We ran r2SCAN + harmonic transition-state theory on a-Al2O3/a-InGaZnO4 interface with a nearby oxygen vacancy (6.4 Å into the amorphous InGaZnO4 from interface 1, total charge +1, reaction: H in the O vacancy → the vacancy + H on a nearby anion) (remark: one path at one site in one model; may include a change elsewhere in the stack; only H's modes are counted; no tunnelling; not checked against measurements) and found that its KIE (kH/kD) of the forward reaction at 125 °C is 2.1 and its KIE (kH/kD) of the forward reaction at 400 °C is 1.6.
We ran r2SCAN + harmonic transition-state theory on a-HfO2/a-In2O3 interface with a nearby oxygen vacancy (6.5 Å into the amorphous In2O3 from interface 1, total charge +1, reaction: H in the O vacancy → the vacancy + H on a nearby anion) (remark: one path at one site in one model; only H's modes are counted; no tunnelling; not checked against measurements) and found that its KIE (kH/kD) of the forward reaction at 125 °C is 1.6, its KIE (kH/kD) of the forward reaction at 400 °C is 1.5, its reverse H/D kinetic isotope effect at 125 °C is 4.7 and its reverse H/D kinetic isotope effect at 400 °C is 2.5.
We ran r2SCAN + harmonic transition-state theory on a regular Si-O bond near the interface of HfO2/SiO2 on Si0.75Ge0.25(001) strained to Si (0.5 Å into the amorphous SiO2 from interface 1, the upper (001) face of Si0.75Ge0.25 against SiO2, total charge 0, reaction: Si-O + H2 → Si-H + H-O) (remark: one path at one site in one model; may include a change elsewhere in the stack; the reactants have a lower arrangement; only H's modes are counted; no tunnelling; not checked against measurements) and found that its KIE (kH/kD) of the forward reaction at 125 °C is 1.9 and its KIE (kH/kD) of the forward reaction at 400 °C is 2.0.
We ran r2SCAN + harmonic transition-state theory on an O vacancy near the interface of HfO2/SiO2 on Si(001) (model 2) (0.8 Å into the amorphous SiO2 from interface 1, the upper (001) face of Si against SiO2, total charge 0, reaction: Si-Si + H2O → Si-OH + H-Si) (remark: one path at one site in one model; only H's modes are counted, with one too many at the saddle; no tunnelling; not checked against measurements) and found that its KIE (kH/kD) of the forward reaction at 125 °C is 1.6, its KIE (kH/kD) of the forward reaction at 400 °C is 1.3, its reverse H/D kinetic isotope effect at 125 °C is 0.7 and its reverse H/D kinetic isotope effect at 400 °C is 0.8.
When a •N=Si2 center near the interface of Si4O5N2 on Si(001) (4.6 Å into the amorphous Si4O5N2 from interface 2, total charge 0, reaction: N-H → bare N + H on a nearby anion) is calculated with r2SCAN + harmonic transition-state theory (remark: one path at one site in one model; only H's modes are counted; no tunnelling; not checked against measurements), the KIE (kH/kD) of the forward reaction at 125 °C is 3.3, the KIE (kH/kD) of the forward reaction at 400 °C is 2.2, the reverse H/D kinetic isotope effect at 125 °C is 3.5 and the reverse H/D kinetic isotope effect at 400 °C is 2.3.
When an N vacancy near the interface of Si3N4 on the polar faces of GaN (6.0 Å into the GaN from interface 2, the N face, (000-1), of GaN against Si3N4, total charge +2, reaction: H in the N vacancy → the vacancy + H on a nearby anion) is calculated with r2SCAN + harmonic transition-state theory (remark: one path at one site in one model; only H's modes are counted; no tunnelling; not checked against measurements), the KIE (kH/kD) of the forward reaction at 125 °C is 1.1 and the KIE (kH/kD) of the forward reaction at 400 °C is 1.2.
We ran r2SCAN + harmonic transition-state theory on an N vacancy near the interface of Si3N4 on the polar faces of Al0.25Ga0.75N (1.5 Å into the amorphous Si3N4 from interface 1, the metal face, (0001), of Al0.25Ga0.75N against Si3N4, total charge +2, reaction: H in the N vacancy → the vacancy + H on a nearby anion) (remark: one path at one site in one model; only H's modes are counted; no tunnelling; not checked against measurements) and found that its KIE (kH/kD) of the forward reaction at 125 °C is 2.4, its KIE (kH/kD) of the forward reaction at 400 °C is 1.8, its reverse H/D kinetic isotope effect at 125 °C is 5.1 and its reverse H/D kinetic isotope effect at 400 °C is 2.7.
We ran r2SCAN + harmonic transition-state theory on an O vacancy near the interface of amorphous Al2O3 on amorphous In3GaZn2O8 (2.4 Å into the amorphous In3GaZn2O8 from interface 2, total charge 0, reaction: the O vacancy + H2 → 2 H on its cations) (remark: one path at one site in one model; only H's modes are counted; no tunnelling; not checked against measurements) and found that its KIE (kH/kD) of the forward reaction at 125 °C is 4.8, its KIE (kH/kD) of the forward reaction at 400 °C is 2.9, its reverse H/D kinetic isotope effect at 125 °C is 2.7 and its reverse H/D kinetic isotope effect at 400 °C is 1.9.
When a-SiO2/a-InGaZnO4 interface with a nearby oxygen vacancy (2.2 Å into the amorphous InGaZnO4 from interface 1, total charge +2, reaction: H in the O vacancy + H on a nearby anion → the vacancy + H2) is calculated with r2SCAN + harmonic transition-state theory (remark: one path at one site in one model; only H's modes are counted; no tunnelling; not checked against measurements), the KIE (kH/kD) of the forward reaction at 125 °C is 3.4, the KIE (kH/kD) of the forward reaction at 400 °C is 2.3, the reverse H/D kinetic isotope effect at 125 °C is 1.9 and the reverse H/D kinetic isotope effect at 400 °C is 1.9.
When a regular Hf-O bond near the interface of monoclinic HfO2(001) on amorphous SiO2 (0.3 Å into the monoclinic HfO2 from interface 1, total charge 0, reaction: Hf-O + NH3 → Hf-NH2 + H-O) is calculated with r2SCAN + harmonic transition-state theory (remark: one path at one site in one model; only H's modes are counted, with one too many at the saddle; no tunnelling; not checked against measurements), the KIE (kH/kD) of the forward reaction at 125 °C is 1.9, the KIE (kH/kD) of the forward reaction at 400 °C is 1.4, the reverse H/D kinetic isotope effect at 125 °C is 1.6 and the reverse H/D kinetic isotope effect at 400 °C is 1.3.
When V_N defect in the interface region of Al2SiO5 on GaN(0001) (1.5 Å into the GaN from interface 1, the Ga face, (0001), of GaN against Al2SiO5, total charge +1, reaction: the N vacancy + H2 → 2 H on its cations) is calculated with r2SCAN + harmonic transition-state theory (remark: one path at one site in one model; only H's modes are counted; no tunnelling; not checked against measurements), the KIE (kH/kD) of the forward reaction at 125 °C is 2.9, the KIE (kH/kD) of the forward reaction at 400 °C is 2.2, the reverse H/D kinetic isotope effect at 125 °C is 1.5 and the reverse H/D kinetic isotope effect at 400 °C is 1.4.
We ran r2SCAN + harmonic transition-state theory on a regular Al-O bond near the interface of Al2O3 on Al0.25Ga0.75N(0001) (1.6 Å into the amorphous Al2O3 from interface 1, the Ga face, (0001), of Al0.25Ga0.75N against Al2O3, total charge 0, reaction: among the atoms of Al-O + H2O, a step that breaks Ga-O, O-Al, O-Al, Al-O and O-H and forms Ga-O, Al-O, O-H, O-Al, Al-O, Al-O and Al-O) (remark: one path at one site in one model; a more direct path may be much lower; more than one step, with one saddle converged; only H's modes are counted, with one too many at the saddle; no tunnelling; not checked against measurements) and found that its KIE (kH/kD) of the forward reaction at 125 °C is 1.8, its KIE (kH/kD) of the forward reaction at 400 °C is 1.4, its reverse H/D kinetic isotope effect at 125 °C is 1.4 and its reverse H/D kinetic isotope effect at 400 °C is 1.2.
We ran r2SCAN + harmonic transition-state theory on threefold-coordinated Si atom bonded to two Si and one O, close to the HfO2/Si(001) interface (0.4 Å into the Si from interface 1, the upper (001) face of Si against HfO2, total charge 0, reaction: Si• + HF → Si-F + H) (remark: one path at one site in one model; the released atom ends up bonded, not free; an end point may not be fully relaxed; more than one step, with one saddle converged; the reactants have a lower arrangement; only H's modes are counted; no tunnelling; not checked against measurements) and found that its KIE (kH/kD) of the forward reaction at 125 °C is 1.2 and its KIE (kH/kD) of the forward reaction at 400 °C is 1.2.
We ran r2SCAN + harmonic transition-state theory on regular O atom near the a-Al2O3/a-InGaZn4O7 interface (3.8 Å into the amorphous InGaZn4O7 from interface 2, total charge +1, reaction: among the atoms of O-H, a step that breaks Zn-O, Zn-O and O-H and forms Zn-O and O-H) (remark: one path at one site in one model; a more direct path may be much lower; only H's modes are counted; no tunnelling; not checked against measurements) and found that its KIE (kH/kD) of the forward reaction at 125 °C is 3.4, its KIE (kH/kD) of the forward reaction at 400 °C is 2.1, its reverse H/D kinetic isotope effect at 125 °C is 3.6 and its reverse H/D kinetic isotope effect at 400 °C is 2.2.
We ran r2SCAN + harmonic transition-state theory on a-La2O3/a-SiO2 interface with a nearby oxygen vacancy (1.8 Å into the amorphous La2O3 from interface 1, total charge +2, reaction: H in the O vacancy + H on a nearby anion → the vacancy + H2) (remark: one path at one site in one model; only H's modes are counted; no tunnelling; not checked against measurements) and found that its KIE (kH/kD) of the forward reaction at 125 °C is 1.9 and its KIE (kH/kD) of the forward reaction at 400 °C is 1.7.
When a-HfO2/a-InGaZnO4 interface with a nearby oxygen vacancy (1.5 Å into the amorphous HfO2 from interface 2, total charge +1, reaction: H in the O vacancy → the vacancy + H on a nearby anion) is calculated with r2SCAN + harmonic transition-state theory (remark: one path at one site in one model; only H's modes are counted; no tunnelling; not checked against measurements), the KIE (kH/kD) of the forward reaction at 125 °C is 2.1, the KIE (kH/kD) of the forward reaction at 400 °C is 1.7, the reverse H/D kinetic isotope effect at 125 °C is 5.0 and the reverse H/D kinetic isotope effect at 400 °C is 2.7.
When Si• with Ge, O and Si back bonds near the interface of HfO2/SiO2 on Si0.5Ge0.5(001) coherently strained to Si (0.7 Å into the Si0.5Ge0.5 from interface 1, the upper (001) face of Si0.5Ge0.5 against SiO2, total charge 0, reaction: Si• + HF → Si-F + H) is calculated with r2SCAN + harmonic transition-state theory (remark: one path at one site in one model; the released atom ends up bonded, not free; only H's modes are counted, with one too many at the saddle; no tunnelling; not checked against measurements), the KIE (kH/kD) of the forward reaction at 125 °C is 2.5, the KIE (kH/kD) of the forward reaction at 400 °C is 1.6, the reverse H/D kinetic isotope effect at 125 °C is 1.0 and the reverse H/D kinetic isotope effect at 400 °C is 1.0.
When a near-interface Si dangling bond backed by three Si, SiO2 on Si(001), model 3 (0.8 Å into the Si from interface 2, total charge 0, reaction: Si• + H2 → Si-H + H) is calculated with r2SCAN + harmonic transition-state theory (remark: one path at one site in one model; a doubtful saddle; no saddle lies above both ends; only H's modes are counted; no tunnelling; the same calculation in HSE06 missed its lab check), the KIE (kH/kD) of the forward reaction at 125 °C is 2.9 and the KIE (kH/kD) of the forward reaction at 400 °C is 1.9.
We ran r2SCAN + harmonic transition-state theory on V_O defect in the interface region of Al2O3 on GaN(0001) (1.1 Å into the amorphous Al2O3 from interface 1, the Ga face, (0001), of GaN against Al2O3, total charge +1, reaction: H in the O vacancy → the vacancy + H on a nearby anion) (remark: one path at one site in one model; only H's modes are counted; no tunnelling; not checked against measurements) and found that its KIE (kH/kD) of the forward reaction at 125 °C is 1.7, its KIE (kH/kD) of the forward reaction at 400 °C is 1.5, its reverse H/D kinetic isotope effect at 125 °C is 5.4 and its reverse H/D kinetic isotope effect at 400 °C is 2.8.
We ran r2SCAN + harmonic transition-state theory on an O vacancy near the interface of amorphous Al2O3 on bixbyite In2O3(001) (2.4 Å into the bixbyite In2O3 from interface 1, total charge 0, reaction: the O vacancy + H2 → 2 H on its cations) (remark: one path at one site in one model; only H's modes are counted; no tunnelling; not checked against measurements) and found that its KIE (kH/kD) of the forward reaction at 125 °C is 5.6 and its KIE (kH/kD) of the forward reaction at 400 °C is 3.1.
We ran r2SCAN + harmonic transition-state theory on an O vacancy near the interface of orthorhombic Hf0.5Zr0.5O2(100) on amorphous SiO2 (1.8 Å into the amorphous SiO2 from interface 1, total charge 0, reaction: Si-Si + H2 → Si-H + H-Si) (remark: one path at one site in one model; only H's modes are counted; no tunnelling; not checked against measurements) and found that its KIE (kH/kD) of the forward reaction at 125 °C is 1.8 and its KIE (kH/kD) of the forward reaction at 400 °C is 1.9.
When a-HfO2/a-In3GaZn2O8 interface with a nearby oxygen vacancy (2.9 Å into the amorphous In3GaZn2O8 from interface 1, total charge 0, reaction: the O vacancy + H2 → 2 H on its cations) is calculated with r2SCAN + harmonic transition-state theory (remark: one path at one site in one model; the reactants have a lower arrangement; only H's modes are counted; no tunnelling; not checked against measurements), the KIE (kH/kD) of the forward reaction at 125 °C is 4.2 and the KIE (kH/kD) of the forward reaction at 400 °C is 2.7.
When a-HfO2/a-InGa3Zn2O8 interface with a nearby oxygen vacancy (2.5 Å into the amorphous InGa3Zn2O8 from interface 1, total charge +2, reaction: H in the O vacancy + H on a nearby anion → the vacancy + H2) is calculated with r2SCAN + harmonic transition-state theory (remark: one path at one site in one model; only H's modes are counted; no tunnelling; not checked against measurements), the KIE (kH/kD) of the forward reaction at 125 °C is 3.1, the KIE (kH/kD) of the forward reaction at 400 °C is 2.2, the reverse H/D kinetic isotope effect at 125 °C is 2.0 and the reverse H/D kinetic isotope effect at 400 °C is 1.9.
We ran r2SCAN + harmonic transition-state theory on an O vacancy near the interface of amorphous Al2O3 on amorphous SiO2 (2.1 Å into the amorphous Al2O3 from interface 1, total charge +1, reaction: H in the O vacancy → the vacancy + H on a nearby anion) (remark: one path at one site in one model; only H's modes are counted; no tunnelling; not checked against measurements) and found that its KIE (kH/kD) of the forward reaction at 125 °C is 1.9 and its KIE (kH/kD) of the forward reaction at 400 °C is 1.6.
When a threefold-coordinated C atom on a top-layer Si site (three C neighbors, one dangling bond) near the polar 4H-SiC/SiO2 interface in model 4 (0.9 Å into the 4H-SiC from interface 1, the Si face, (0001), of 4H-SiC against SiO2, total charge 0, reaction: C• + H2O → C-OH + H) is calculated with r2SCAN + harmonic transition-state theory (remark: one path at one site in one model; only H's modes are counted; no tunnelling; not checked against measurements), the KIE (kH/kD) of the forward reaction at 125 °C is 8.2, the KIE (kH/kD) of the forward reaction at 400 °C is 3.4, the reverse H/D kinetic isotope effect at 125 °C is 1.3 and the reverse H/D kinetic isotope effect at 400 °C is 1.4.
We ran r2SCAN + harmonic transition-state theory on an O3≡Si• dangling bond near the SiO2/Si0.5Ge0.5(001) interface, with the Si0.5Ge0.5 pseudomorphically strained to Si (3.6 Å into the amorphous SiO2 from interface 2, total charge 0, reaction: Si• + H2O → Si-OH + H) (remark: one path at one site in one model; an end point may not be fully relaxed; the path dips below its start; only H's modes are counted; no tunnelling; not checked against measurements) and found that its KIE (kH/kD) of the forward reaction at 125 °C is 8.8 and its KIE (kH/kD) of the forward reaction at 400 °C is 3.5.
We ran r2SCAN + harmonic transition-state theory on a-Al2O3/a-InGa3Zn2O8 interface with a nearby oxygen vacancy (1.9 Å into the amorphous Al2O3 from interface 2, total charge +1, reaction: H in the O vacancy → the vacancy + H on a nearby anion) (remark: one path at one site in one model; only H's modes are counted; no tunnelling; not checked against measurements) and found that its KIE (kH/kD) of the forward reaction at 125 °C is 2.0, its KIE (kH/kD) of the forward reaction at 400 °C is 1.6, its reverse H/D kinetic isotope effect at 125 °C is 4.7 and its reverse H/D kinetic isotope effect at 400 °C is 2.6.
We ran r2SCAN + harmonic transition-state theory on an O vacancy near the interface of amorphous Al2O3 on β-Ga2O3(-201) (1.1 Å into the β-Ga2O3 from interface 1, total charge +2, reaction: H in the O vacancy + H on a nearby anion → the vacancy + H2) (remark: one path at one site in one model; the reactants have a lower arrangement; only H's modes are counted, with one too many at the saddle; no tunnelling; not checked against measurements) and found that its KIE (kH/kD) of the forward reaction at 125 °C is 2.0 and its KIE (kH/kD) of the forward reaction at 400 °C is 1.4.
We ran r2SCAN + harmonic transition-state theory on oxygen vacancy (V_O) in the vicinity of the GeO2/Ge(001) interface (1.9 Å into the amorphous GeO2 from interface 1, total charge 0, reaction: Ge-Ge + H2 → Ge-H + H-Ge) (remark: one path at one site in one model; only H's modes are counted; no tunnelling; not checked against measurements) and found that its KIE (kH/kD) of the forward reaction at 125 °C is 2.5, its KIE (kH/kD) of the forward reaction at 400 °C is 2.2, its reverse H/D kinetic isotope effect at 125 °C is 2.5 and its reverse H/D kinetic isotope effect at 400 °C is 1.8.
When regular O atom near the a-HfO2/a-InGaZn4O7 interface (1.8 Å into the amorphous InGaZn4O7 from interface 1, total charge +1, reaction: O-H → H on another O, sought towards the channel's middle) is calculated with r2SCAN + harmonic transition-state theory (remark: one path at one site in one model; only H's modes are counted; no tunnelling; not checked against measurements), the KIE (kH/kD) of the forward reaction at 125 °C is 3.8 and the KIE (kH/kD) of the forward reaction at 400 °C is 2.4.
We ran r2SCAN + harmonic transition-state theory on a •N=Si2 center near the interface of Si2N2O on Si(001) (4.7 Å into the amorphous Si2N2O from interface 2, total charge 0, reaction: N-H + H′2 → N-H′ + HH′) (remark: one path at one site in one model; only H's modes are counted; no tunnelling; not checked against measurements) and found that its KIE (kH/kD) of the forward reaction at 125 °C is 3.2, its KIE (kH/kD) of the forward reaction at 400 °C is 2.5, its reverse H/D kinetic isotope effect at 125 °C is 3.2 and its reverse H/D kinetic isotope effect at 400 °C is 2.5.
When an O vacancy near the Al2O3/In-terminated InP(001) interface (0.1 Å into the amorphous Al2O3 from interface 1, the upper cation-terminated (001) face of InP against Al2O3, total charge +1, reaction: H in the O vacancy → the vacancy + H on a nearby anion) is calculated with r2SCAN + harmonic transition-state theory (remark: one path at one site in one model; only H's modes are counted; no tunnelling; not checked against measurements), the KIE (kH/kD) of the forward reaction at 125 °C is 2.1 and the KIE (kH/kD) of the forward reaction at 400 °C is 1.7.